{"compound": "monoclinic Cs2Mg3SnP4", "space_group": "Cm", "method": "G₀W₀@r2SCAN (with r2SCAN's spin-orbit coupling added)", "calculated least direct gap by G0W0 with spin-orbit coupling [eV]": 1.10, "calculated excess of the least direct gap over the band gap by G0W0 with spin-orbit coupling [eV]": 0.00}
{"compound": "Th4B2C4O", "space_group": "C2/m", "system": "(20-1) surface", "method": "r2SCAN meta-GGA", "surface energy [J/m2]": 1.1}
{"compound": "monoclinic Ag5BiO4", "space_group": "P2_1/c", "method": "r2SCAN meta-GGA", "shear modulus [GPa]": 13, "Young's modulus [GPa]": 37}
{"compound": "δ-strontium metasilicate", "observed": "SrSiO3 (hexagonal SrSiO3): density 3.65 g/cm³ (single crystal)", "method": "r2SCAN meta-GGA", "density [g/cm³]": 3.84, "energy above competing phases [meV/atom]": 16, "cohesive energy [eV/atom]": 6.25}